Calculated properties

## an In vacancy near the interface of Al2O3 on cation-terminated In0.5Ga0.5As(001), 0.3 Å into the In0.5Ga0.5As from interface 2, the lower cation-terminated (001) face of In0.5Ga0.5As against Al2O3, at a site bonded to 2 As + 3 O
HSE06 results
remark: one site in one model; the defect moves or rebonds away from this site; includes a wider rearrangement of the stack; not converged with the cell's size; this method missed its lab check
energy of the +1/-1 transition level relative to the valence-band edge of In0.5Ga0.5As: 0.34 eV
CTL (+1/-1) depth below the In0.5Ga0.5As CBM: 0.18 eV
ε(+1/-1) − E_VBM, a-Al2O3: 2.27 eV
CTL (+1/-1) depth below the a-Al2O3 CBM: 3.17 eV